Within r2SCAN meta-GGA, a 2D form of BiAgCl4 (uniaxially strained by +4% along a shortest lattice vector) is found to have an electron affinity of 4.8 eV.
A 2D form of ordered BiSbSe0.5STe1.5 was studied in r2SCAN meta-GGA, where its electron affinity equals 4.7 eV.
Within GGA-PBE, a 2D form of titanium disulfide is found to have an electron affinity of 5.7 eV.
A 2D form of MoSTe (in-plane ε_xx = ε_yy = +3%) was studied in SCAN (remark: doubtful), where its electron affinity equals 3.8 eV.
Within DFT-LDA, a sheet of Mo2SSe3 (+3.2% uniaxial strain along a shortest lattice vector, other dimensions held) (remark: doubtful) is found to have an electron affinity of 3.9 eV.
A 2D form of GaTlSSe was studied in GGA-PBEsol (remark: doubtful), where its electron affinity equals 4.6 eV.
Within GGA-PBEsol, a 2D form of WSeTe (in-plane ε_xx = ε_yy = +3%) (remark: doubtful) is found to have an electron affinity of 3.6 eV.
Within HSE06 hybrid DFT, a 2D form of germanium selenide is found to have an electron affinity of 3.1 eV.
A 2D form of SiPH6F was studied in PBE0@PBE (remark: doubtful), where its electron affinity equals 1.5 eV.
Within DFT-LDA, a 2D form of ordered W0.5Mo0.5O3 (remark: doubtful) is found to have an electron affinity of 7.8 eV.
A 2D form of ordered Sn0.5Ge0.5Se0.5Te0.5 was studied in GGA-PBE (remark: doubtful), where its electron affinity equals 3.4 eV.
Within GGA-PBEsol, a sheet of Sn3GeS8 (+3% uniaxial strain along a shortest lattice vector) is found to have an electron affinity of 5.7 eV.
A 2D form of gallium telluride (in-plane ε_xx = ε_yy = +2%) was studied in GGA-PBE, where its electron affinity equals 3.9 eV.
A 2D form of GeBi2S2Te2 (in-plane ε_xx = ε_yy = +0.5%) was studied in RPBE (remark: doubtful), where its electron affinity equals 5.1 eV.
Within GGA-PBE, a 2D form of ordered Hg0.5Zn0.5Br2 (same cell size and shape as CdZnBr4) is found to have an electron affinity of 4.7 eV.
A sheet of WMoS2Se2 (+0.8% biaxial strain in its plane) was studied in r2SCAN meta-GGA, where its electron affinity equals 3.9 eV.